amorphous In-Zn oxide (In:Zn = 1:5), In atom (bonded to 5 O; 3.38 Å from the defect) at an O vacancy with one H 2.7 Å away (charge -1; as H on metal; the missing O was bonded to 4 Zn; the metals nearest to the vacant site are Zn at 1.6 Å, Zn at 1.7 Å, Zn at 1.7 Å, Zn at 2.8 Å and Zn at 3.1 Å) by LAK on r2SCAN geometries (remark: such values missed their lab check, which had only other elements; a learned potential made the glass; metals trap two of the electrons, and in HSE06 such forms are almost never as stable as charge +1) => C_Q (e²qQ/h) of ¹¹⁵In 362 MHz
amorphous ternary oxide containing indium and gallium in a mole ratio of 1 to 1, In atom (bonded to 6 O; to 5 O without the defect; 2.55 Å from the defect) at interstitial H (charge -1; as a hydroxyl; nearest metals Ga at 2.4 Å, In at 2.5 Å, In at 2.6 Å, Ga at 2.6 Å and Ga at 2.8 Å) by r²SCAN (remark: such values missed their lab check, which had only other elements; a learned potential made the glass; it may ionize in a larger cell; metals trap two of the electrons, and in HSE06 such forms are almost never as stable as charge +1; includes a lasting rearrangement of the glass) => C_Q (e²qQ/h) of ¹¹⁵In 166 MHz, quadrupole asymmetry parameter η 0.30
amorphous In-Ga-Zn oxide (In:Ga:Zn = 10:1:1), In atom (bonded to 5 O at 2.06 to 2.26 Å), defect-free, quenched sample 7 by HSE06 on r2SCAN geometries (remark: such values missed their lab check, which had only other elements; a learned potential made the glass; the sign means little, as η is near 1) => C_Q (e²qQ/h) of ¹¹⁵In 216 MHz
amorphous indium gallium zinc oxide with an atomic ratio of In:Ga:Zn = 2:1:3, In atom (bonded to 6 O; 2.67 Å from the defect) at interstitial H (charge -1; as a hydroxyl; nearest metals Ga at 2.3 Å, In at 2.7 Å, Zn at 2.7 Å, In at 2.9 Å and In at 3.0 Å) by LAK on r2SCAN geometries (remark: such values missed their lab check, which had only other elements; a learned potential made the glass; the structure isn't a minimum in HSE06; it may ionize in a larger cell; metals trap two of the electrons, and in HSE06 such forms are almost never as stable as charge +1) => C_Q (e²qQ/h) of ¹¹⁵In -316 MHz
amorphous ternary oxide containing indium and gallium in a mole ratio of 3 to 1, In atom (bonded to 5 O; 3.67 Å from the defect) at interstitial H (charge -1; as H on metal; nearest metals In at 1.9 Å, In at 2.0 Å, Ga at 2.7 Å, In at 3.2 Å and In at 3.2 Å) by HSE06 on r2SCAN geometries (remark: such values missed their lab check, which had only other elements; a learned potential made the glass; usually not the lowest form at this charge; includes a lasting rearrangement of the glass; the sign means little, as η is near 1) => C_Q (e²qQ/h) of ¹¹⁵In -293 MHz
amorphous ternary oxide containing indium and zinc in a mole ratio of 1 to 2, In atom (with a share of the trapped electrons; neighbours O at 2.14, 2.20, 2.22, 2.30 and 2.53 Å; nearest metal In at 2.93 Å; 2.17 Å from the defect) at an O vacancy holding one H (charge -1; as H on metal; the missing O was bonded to 2 In and 2 Zn; nearest metals In at 1.9 Å, Zn at 2.1 Å, Zn at 2.1 Å, In at 2.2 Å and Zn at 3.5 Å) by HSE06 on r2SCAN geometries (remark: such values missed their lab check, which had only other elements; a learned potential made the glass; it may ionize in a larger cell; metals trap two of the electrons, and in HSE06 such forms are almost never as stable as charge +1) => C_Q (e²qQ/h) of ¹¹⁵In 280 MHz, quadrupole asymmetry parameter η 0.32
amorphous ternary oxide containing indium and gallium in a mole ratio of 1 to 2, In atom (bonded to 7 O; 3.56 Å from the defect) at an O vacancy (charge +2; the missing O was bonded to 2 Ga; nearest metals Ga at 2.2 Å, Ga at 2.7 Å, Ga at 2.9 Å, In at 3.4 Å and In at 3.5 Å) by HSE06 on r2SCAN geometries (remark: such values missed their lab check, which had only other elements; a learned potential made the glass) => C_Q (e²qQ/h) of ¹¹⁵In -55 MHz
amorphous ternary oxide containing indium and zinc in a mole ratio of 2 to 1, In atom (bonded to 6 O at 2.04 to 2.37 Å), quenched structure 8, no defects by HSE06 on r2SCAN geometries (remark: such values missed their lab check, which had only other elements; a learned potential made the glass) => C_Q (e²qQ/h) of ¹¹⁵In -311 MHz
amorphous In-Ga oxide (In:Ga = 2:1), In atom (with a share of the trapped electrons; neighbours O at 2.16, 2.25, 2.25 and 2.27 Å; nearest metal In at 2.86 Å; 1.89 Å from the defect) at an O vacancy holding one H (charge -1; as H on metal; the missing O was bonded to 3 In and 1 Ga; nearest metals In at 1.9 Å, Ga at 2.1 Å, In at 2.1 Å, In at 2.6 Å and In at 3.3 Å) by r²SCAN (remark: such values missed their lab check, which had only other elements; a learned potential made the glass; the structure isn't a minimum in HSE06; it may ionize in a larger cell; metals trap two of the electrons, and in HSE06 such forms are almost never as stable as charge +1) => C_Q (e²qQ/h) of ¹¹⁵In 147 MHz, quadrupole asymmetry parameter η 0.59
amorphous indium gallium zinc oxide with an atomic ratio of In:Ga:Zn = 1:2:1, In atom (bonded to 5 O; 3.80 Å from the defect) at an O vacancy (charge +2; the missing O was bonded to 1 In, 2 Ga and 1 Zn; nearest metals In at 2.2 Å, Ga at 2.3 Å, Ga at 2.3 Å, Zn at 2.4 Å and Ga at 3.2 Å) by LAK on r2SCAN geometries (remark: such values missed their lab check, which had only other elements; a learned potential made the glass; includes a lasting rearrangement of the glass) => C_Q (e²qQ/h) of ¹¹⁵In -95 MHz
amorphous In-Ga-Zn oxide (In:Ga:Zn = 4:1:1), In atom (bonded to 6 O; 2.58 Å from the defect) at interstitial H (charge +1; as a hydroxyl; nearest metals In at 2.4 Å, In at 2.6 Å, In at 2.7 Å, Ga at 2.8 Å and Ga at 2.8 Å) by LAK on r2SCAN geometries (remark: such values missed their lab check, which had only other elements; a learned potential made the glass; includes a lasting rearrangement of the glass) => C_Q (e²qQ/h) of ¹¹⁵In -47 MHz
amorphous-phase In2O3, In atom (with a share of the trapped electrons; neighbours O at 2.06, 2.13, 2.19 and 2.29 Å; nearest metal In at 2.93 Å; 2.93 Å from the defect) at interstitial H (charge -1; as a hydroxyl; nearest metals In at 2.4 Å, In at 2.6 Å, In at 2.6 Å, In at 2.9 Å and In at 2.9 Å) by HSE06 on r2SCAN geometries (remark: such values missed their lab check, which had only other elements; a learned potential made the glass; it may ionize in a larger cell; metals trap two of the electrons, and in HSE06 such forms are almost never as stable as charge +1; includes a lasting rearrangement of the glass) => C_Q (e²qQ/h) of ¹¹⁵In 380 MHz, quadrupole asymmetry parameter η 0.65
amorphous ternary oxide containing indium and zinc in a mole ratio of 1 to 1, In atom (with a share of the trapped electrons; neighbours O at 2.17, 2.18, 2.28, 2.31 and 2.44 Å; nearest metal In at 2.78 Å; 4.45 Å from the defect) at interstitial H (charge -1; as a hydroxyl; nearest metals In at 2.5 Å, In at 2.5 Å, In at 2.7 Å, Zn at 2.8 Å and In at 2.9 Å) by LAK on r2SCAN geometries (remark: such values missed their lab check, which had only other elements; a learned potential made the glass; it may ionize in a larger cell; metals trap two of the electrons, and in HSE06 such forms are almost never as stable as charge +1) => C_Q (e²qQ/h) of ¹¹⁵In -253 MHz, quadrupole asymmetry parameter η 0.64
amorphous indium gallium zinc oxide with an atomic ratio of In:Ga:Zn = 2:1:2, In atom (bonded to 5 O; 3.65 Å from the defect) at an O vacancy (charge +2; the missing O was bonded to 2 In, 1 Ga and 1 Zn; nearest metals Ga at 1.6 Å, Zn at 2.1 Å, In at 2.6 Å, In at 2.8 Å and Zn at 3.4 Å) by HSE06 on r2SCAN geometries (remark: such values missed their lab check, which had only other elements; a learned potential made the glass) => C_Q (e²qQ/h) of ¹¹⁵In -286 MHz
amorphous indium gallium zinc oxide with an atomic ratio of In:Ga:Zn = 1:4:1, In atom (bonded to 6 O; 3.93 Å from the defect) at an O vacancy holding one H (charge -1; as H on metal; the missing O was bonded to 2 Ga and 1 Zn; nearest metals Ga at 1.5 Å, Ga at 1.5 Å, Zn at 2.1 Å, Zn at 3.5 Å and Zn at 3.6 Å) by LAK on r2SCAN geometries (remark: such values missed their lab check, which had only other elements; a learned potential made the glass; metals trap two of the electrons, and in HSE06 such forms are almost never as stable as charge +1; the sign means little, as η is near 1) => C_Q (e²qQ/h) of ¹¹⁵In -190 MHz
amorphous InGaZnO4, In atom (bonded to 4 O; 3.89 Å from the defect) at an O vacancy holding one H (charge -1; as H on metal; the missing O was bonded to 3 In and 1 Zn; nearest metals In at 1.7 Å, Zn at 1.7 Å, In at 2.1 Å, In at 2.5 Å and Ga at 3.6 Å) by HSE06 on r2SCAN geometries (remark: such values missed their lab check, which had only other elements; a learned potential made the glass; it may ionize in a larger cell; metals trap two of the electrons, and in HSE06 such forms are almost never as stable as charge +1) => C_Q (e²qQ/h) of ¹¹⁵In 200 MHz